First-principles data

1. ordered TiNCl0.5Br0.5 (Pmm2), two-dimensional (2D) nanosheet, 1-layer: r²SCAN+rVV10 energy of cleavage 0.2 J/m2
2. GaAs (gallium arsenide), (110) slab, thickness of about 8 Å, with substitution of the outermost As by Sb: DFT (LDA) E_vac − E_CBM 4.2 eV
3. TaN (tantalum nitride) (P-62m), (10-10) slab, 12.0-Å-thick slab: DFT-PBE (remark: doubtful: it includes the strain energy of another functional's geometry) γ_surf 2.8 J/m2
4. Au3AgIn (P3m1), (11-20) surface, 4.6 Å film: DFT (LDA) vacuum work function 5.1 eV
5. SrPbTi2O6 (Pmm2), neutral O vacancy (site 1 of 4), 30-atom cell: DFT-PBE theoretical largest E_g near the Fermi energy 2.288 eV, theoretical E_gap (HOMO-LUMO) 0.000 eV; vs observed: Pb0.5Sr0.5TiO3 (alloy): optical gap = 3.55 eV (film)
6. α-cristobalite silica (P4_12_12): DFT-PBE theoretical largest E_g near the Fermi energy 5.504 eV, theoretical E_gap (HOMO-LUMO) 5.504 eV; vs observed: SiO2 (phase not stated): band gap = 9.0 eV (indirect)
7. (110) CoNiGeSi surface (Pmm2), 4.4-Å-thick slab: DFT-PBEsol electronic density of states near the Fermi level (within about 0.2 eV) 0.839 states/eV per atom
8. SrB4S7 (Pmn21), K substituting for Sr, 1 in 4: PBEsol+D3 (remark: doubtful) total magnetization of the cell 0.405 μB, maximum local spin moment 0.097 μB
9. Ca3PI3 (I4_132), neutral Cu in an interstitial position, 28 atoms per supercell: BLYP (remark: doubtful) total magnetization of the cell 0.004 μB, maximum local spin moment 0.000 μB
10. MgNiO2 (R-3m), neutral vacancy on the Ni sublattice, 28 atoms per supercell: DFT (LDA) theoretical largest E_g near the Fermi energy 0.826 eV, theoretical E_gap (HOMO-LUMO) 0.000 eV
11. Tl2SiF6 (Fm-3m), neutral Tl vacancy, 36-atom cell: DFT-PBEsol average nearest-neighbor outward relaxation at the defect site 0.253 angstrom, largest displacement of a host atom 0.296 angstrom
12. ordered Sn0.5Si0.5O2 (C222_1), neutral Cu in an interstitial position, 24-atom supercell, referenced to the pure elements: DFT-r2SCAN E_f 2.0 eV